Calculated properties

formula & symmetry & experiment & theory & remark & formation energy [eV/atom] \\
\hline
MgCd$_7$O$_8$ & P3m1, #156 & - & r²SCAN & - & -1.36 \\
Co$_3$Ni$_4$Ag & P2/m, #10 & - & optB88-vdW & doubtful: it includes the strain energy of another functional's geometry & 0.18 \\
rutile titania & - & formation enthalpy = -218 kcal/mol (rutile, 298 K) & r²SCAN & doubtful: it includes the strain energy of another functional's geometry & -3.36 \\
SbGa$_2$AlN$_4$ & P$\bar{4}$2m, #111 & - & PET-MAD-S 1.6 (machine-learned potential) & - & -0.28 \\